Fe3Co4Ga (P4/mmm) by WC (remark: doubtful: it includes the strain energy of another functional's geometry) → formation energy -0.12 eV per atom
Al3BNP3 (Cm), biaxial ε∥ = -2%, (010) plane by r²SCAN → median energy of the optical transitions 5.435 eV, energy relative to the unstrained cell 10.68 meV/atom, mean in-plane stress, positive in tension -5.518 GPa
SrMnIn3 (Pm-3m), +2% uniaxial deformation along [001] by HSE06 → calculated band gap 0.00 eV
Ag2TiS3 (Cmc2_1) by MS-B86bl (remark: doubtful: it includes the strain energy of another functional's geometry) → formation energy -0.56 eV per atom
Mn2Cl2BrI (Cm), spins up-up-down by PBEsol → largest spin moment on one atom 4.528 μB, energy relative to the parallel start -17.51 meV per Mn atom
CsCN (cesium cyanide) (Pmmn) by DD-r2SCANH → calculated smallest direct gap 9.642 eV
WPtNi2Al4 (R3m), +2.25% uniaxial deformation along [11-20] by r²SCAN → volume 13.4 Å³ per atom
ordered Cs2SnCl2I0.5Br1.5 (Amm2) by r²SCAN (remark: doubtful) → refractive index at 193 nm 1.684, extinction coefficient at 193 nm 0.613
NaLiZnTe2 (P3m1) by LDA (remark: doubtful: it includes the strain energy of another functional's geometry) → formation energy -0.73 eV per atom
Bi2TeI (R-3m) by r2SCAN+D3(BJ) (remark: doubtful: the gap is so narrow that the bands may be crossed or inverted) → calculated smallest direct gap 0.200 eV
LuCu6N8 (Fm-3m), cell parameters taken from LuCu6O8 by r²SCAN → elastic constant C44 37.33 GPa, largest spin moment on one atom 0.371 μB, Poisson's ratio (Hill average) 0.380, longitudinal speed of sound in a polycrystal 5.622 km/s, transverse speed of sound in a polycrystal 2.475 km/s, elastic Debye temperature 355.0 K
TiMnCo6 (P4/mmm) by r²SCAN (remark: doubtful) → density of states within about 0.2 eV of the Fermi level 0.582 states/eV per atom, spin polarisation near the Fermi level -63.68 %, largest spin moment on one atom 3.598 μB